{"compound": "rhombohedral perovskite LaAlO3", "system": "Mg(Al) defect", "method": "HSE06", "remark": "r2SCAN misplaces the host's 4f levels; a lower state may be missing; a charge may not be stable; the host's gap may be too narrow; not checked against measurements", "(0/-1) CTL above the VBM [eV]": 0.35, "(0/-1) CTL below the CBM [eV]": 5.13}